Simulation summary

crystal & symmetry & functional & result & experiment \\
\hline
tetragonal Ho2In6PdTl2 & P4/mmm & r²SCAN & density 9.66 g/cm³; energy above competing phases 23 meV/atom; states at Fermi level 0.33 per eV per atom & - \\
orthorhombic ZnHoCsTe$_3$ & Cmcm & HSE06 & density 5.59 g/cm³; energy above competing phases -24 meV/atom & density 5.847 g/cm³ (orthorhombic, 153 K, calculated from X-ray cell) \\
monoclinic double perovskite NbInSr$_2$O$_6$ & - & r²SCAN & density 5.92 g/cm³; energy above competing phases -33 meV/atom; cohesive energy 5.85 eV/atom & - \\
cubic Cr$_4$GaSe$_8$ & F$\bar{4}$3m & r²SCAN & density 5.35 g/cm³; energy above competing phases 4 meV/atom; cohesive energy 3.63 eV/atom; states at Fermi level 0.64 per eV per atom & - \\
CaHfN2 & R-3m & r²SCAN & density 7.88 g/cm³; energy above competing phases -183 meV/atom; cohesive energy 6.32 eV/atom & - \\
Al10Si2O19 & Pm & r²SCAN & density 3.02 g/cm³; energy above competing phases 75 meV/atom; cohesive energy 6.38 eV/atom & Al5SiO9.5 (alloy, mullite, Pbam): density 3.1 g/cm³ (single crystal, 298 K) \\
Ta2V3Si & P63/mmc & revTPSS & density 10.47 g/cm³; states at Fermi level 0.89 per eV per atom & - \\
Cu2HgGeSe3S & Cm & r²SCAN & density 6.22 g/cm³; energy above competing phases 11 meV/atom; cohesive energy 3.15 eV/atom & - \\
BaZrTe3 & Pnma & r²SCAN & density 5.91 g/cm³; energy above competing phases 11 meV/atom; cohesive energy 4.38 eV/atom & - \\
rhombohedral La$_3$O$_3$S & R$\bar{3}$ & r²SCAN & density 5.58 g/cm³; energy above competing phases 20 meV/atom; cohesive energy 6.65 eV/atom & - \\
hexagonal Pd$_2$Sr$_3$P$_3$ & P$\bar{6}$2m & r²SCAN & density 4.84 g/cm³; energy above competing phases 84 meV/atom; cohesive energy 4.03 eV/atom; states at Fermi level 0.56 per eV per atom & - \\
CsLiCrO4 & P21/c & r²SCAN & density 3.47 g/cm³; energy above competing phases -15 meV/atom; cohesive energy 4.61 eV/atom & - \\
orthorhombic VMgO$_3$ & Cmcm & r²SCAN & density 2.95 g/cm³; energy above competing phases -1 meV/atom; cohesive energy 5.80 eV/atom & - \\
Zr8O3N & P2/m & r²SCAN & density 6.88 g/cm³; energy above competing phases 17 meV/atom; cohesive energy 6.72 eV/atom; states at Fermi level 0.45 per eV per atom & - \\
triclinic V$_4$Mg$_2$O$_9$ & P$\bar{1}$ & r2SCAN+U & density 4.40 g/cm³; energy above competing phases 36 meV/atom & - \\
monoclinic Sc$_2$Si$_2$O$_7$ & P2$_1$/m & r²SCAN & density 3.48 g/cm³; energy above competing phases 64 meV/atom; cohesive energy 6.77 eV/atom & Sc2Si2O7 (C2/m): density 3.39 g/cm³ \\
monoclinic CsRbS3Sn & C2/m & r2SCAN+rVV10 & density 3.55 g/cm³; energy above competing phases -4 meV/atom; cohesive energy 3.53 eV/atom & - \\
Pb2MgO5 & Cmcm & r²SCAN & density 7.40 g/cm³; energy above competing phases 48 meV/atom; cohesive energy 4.13 eV/atom & - \\
SrSbSe2F & P4/nmm & rev-vdW-DF2 & density 5.30 g/cm³; energy above competing phases 4 meV/atom; states at Fermi level 0.01 per eV per atom & - \\
tetragonal La$_2$Te & I4/mmm & r2SCAN+rVV10 & density 7.07 g/cm³; energy above competing phases -8 meV/atom; cohesive energy 4.89 eV/atom; states at Fermi level 0.88 per eV per atom & - \\
orthorhombic RuSc$_3$B$_7$ & Cmcm & r²SCAN & density 4.63 g/cm³; energy above competing phases 23 meV/atom; cohesive energy 6.43 eV/atom; states at Fermi level 0.28 per eV per atom & - \\
LaZnSbO & P4/nmm & r²SCAN & density 6.62 g/cm³; energy above competing phases -70 meV/atom; cohesive energy 4.64 eV/atom & - \\
Bi2GeSe4 & R-3m & r2SCAN+D4 & density 6.98 g/cm³ & - \\
monoclinic CuZr$_2$Si$_2$ & C2/m & r²SCAN & density 6.14 g/cm³; energy above competing phases 7 meV/atom; cohesive energy 5.73 eV/atom; states at Fermi level 0.42 per eV per atom & - \\
orthorhombic AlGa$_2$InO$_6$ & Pna2$_1$ & r²SCAN & density 5.87 g/cm³; energy above competing phases 44 meV/atom; cohesive energy 5.16 eV/atom & - \\
orthorhombic AlNb$_6$C$_4$ & Cmcm & r²SCAN & density 7.34 g/cm³; energy above competing phases 35 meV/atom; cohesive energy 7.22 eV/atom; states at Fermi level 0.35 per eV per atom & - \\
trigonal Ga$_3$Co$_2$ & P$\bar{3}$m1 & LDA & density 8.46 g/cm³; energy above competing phases 23 meV/atom; states at Fermi level 0.89 per eV per atom & - \\
orthorhombic Sn$_3$Hg$_3$Th$_2$ & Pmmm & r²SCAN & density 11.34 g/cm³; energy above competing phases 7 meV/atom; cohesive energy 3.28 eV/atom; states at Fermi level 0.55 per eV per atom & - \\
wurtzite MgSe & P63mc & r2SCAN+rVV10 & density 3.30 g/cm³; energy above competing phases 14 meV/atom; cohesive energy 3.71 eV/atom & MgSe (phase not stated): cohesive energy 662 kJ/mol (heats of formation); MgSe (rock salt, Fm-3m): density 4.2 g/cm³ \\
monoclinic TaCrO$_4$ & P2/c & r2SCAN+U & density 7.69 g/cm³; energy above competing phases -26 meV/atom & - \\
tetragonal Zn$_3$AuSr & I4mm & r²SCAN & density 7.77 g/cm³; energy above competing phases 33 meV/atom; cohesive energy 2.32 eV/atom; states at Fermi level 0.50 per eV per atom & - \\
cubic Fe$_4$NbZr & F$\bar{4}$3m & r²SCAN & density 7.89 g/cm³; energy above competing phases 28 meV/atom; cohesive energy 5.22 eV/atom; states at Fermi level 0.84 per eV per atom & - \\